Computed values

When a 5-atom Fe cluster on bare monoclinic HfO2(-111) (unreacted with the surface) is calculated with DFT-PBEsol (remark: the same calculation in r2SCAN+rVV10 missed its lab check; the flat form isn't level), the energy of the heaped or upright form less the flat-lying form is -0.60 eV. We ran r2SCAN+rVV10 in VASP on W_4 on monolayer h-BN (unreacted with the surface) (remark: this method missed its lab check; the flat form isn't level) and found that its energy of the heaped or upright form less the flat-lying form is -0.05 eV. When a cluster of 4 Pt atoms on the bare ZrN(100) surface (unreacted with the surface) is calculated with DFT-PBEsol (remark: the same calculation in r2SCAN+rVV10 missed its lab check), the energy of the heaped or upright form less the flat-lying form is -0.36 eV. When an Cu cluster (n = 4) deposited on α-cristobalite SiO2(101) with 4.9 Q³ (single) silanols per nm² (unreacted with the surface) is calculated with HSE06+D3(BJ)//r2SCAN+rVV10 (remark: the same calculation in r2SCAN+rVV10 missed its lab check; the flat form isn't level), the energy of the heaped or upright form less the flat-lying form is 0.03 eV. We ran DFT-PBEsol on a 5-atom Al cluster on Al(111) (unreacted with the surface) (remark: the same calculation in r2SCAN+rVV10 missed its lab check) and found that its energy of the heaped or upright form less the flat-lying form is 0.44 eV. When a 4-atom Al cluster on TiN(111), with a full layer of O in the places of the next N (unreacted with the surface) is calculated with RPBE (remark: the same calculation in r2SCAN+rVV10 missed its lab check; a larger cell may hold a lower, longer shape; an idealized termination), the energy of the heaped or upright form less the flat-lying form is -0.44 eV. We ran DFT-PBEsol on Ru_5 on clean W-terminated WC(0001) (unreacted with the surface) (remark: the same calculation in r2SCAN+rVV10 missed its lab check) and found that its energy of the heaped or upright form less the flat-lying form is 2.91 eV. We ran rev-vdW-DF2 on the clean α-Al2O3(0001) surface with an adsorbed Ta_5 cluster (unreacted with the surface) (remark: the same calculation in r2SCAN+rVV10 missed its lab check; the flat form isn't level) and found that its energy of the heaped or upright form less the flat-lying form is -0.26 eV. When Sn6 cluster adsorbed on monolayer WSe2 (unreacted with the surface) is calculated with r2SCAN+rVV10 (remark: this method missed its lab check; the flat form isn't level), the energy of the heaped or upright form less the flat-lying form is -1.10 eV. When W6 on S-deficient monolayer MoS2 (freestanding, one S vacancy per 16 top S sites) (unreacted with the surface) is calculated with r2SCAN+rVV10 (remark: this method missed its lab check; the program warned about an electronic state; the flat form isn't level), the energy of the heaped or upright form less the flat-lying form is -1.52 eV. We ran r2SCAN+rVV10 on a 4-atom Ru cluster on bare TiC(100) (unreacted with the surface) (remark: this method missed its lab check; a much lower form may have been missed; its magnetic state differs between methods) and found that its energy of the heaped or upright form less the flat-lying form is 2.91 eV. We ran rev-vdW-DF2 on bismuth cluster (n = 5) on a graphene support (unreacted with the surface) (remark: the same calculation in r2SCAN+rVV10 missed its lab check) and found that its energy of the heaped or upright form less the flat-lying form is -0.82 eV. When a 5-atom Sn cluster on W(110) (unreacted with the surface) is calculated with DFT-PBEsol (remark: the same calculation in r2SCAN+rVV10 missed its lab check), the energy of the heaped or upright form less the flat-lying form is 1.34 eV. We ran DFT-PBEsol on tantalum cluster containing 6 atoms, supported on iridium(111) (unreacted with the surface) (remark: the same calculation in r2SCAN+rVV10 missed its lab check; a larger cell may hold a lower, longer shape) and found that its energy of the heaped or upright form less the flat-lying form is 0.71 eV. When 5-atom Ru cluster on the Ru(0001) surface (unreacted with the surface) is calculated with RPBE (remark: the same calculation in r2SCAN+rVV10 missed its lab check), the energy of the heaped or upright form less the flat-lying form is 1.26 eV. When a 2-atom Cu cluster on Ge(100)-(2×1), with one H on each dimer atom (unreacted with the surface) is calculated with r2SCAN+rVV10 (remark: this method missed its lab check; rests on an intact structure that is metastable against reacting with the surface), the energy of the heaped or upright form less the flat-lying form is 0.64 eV.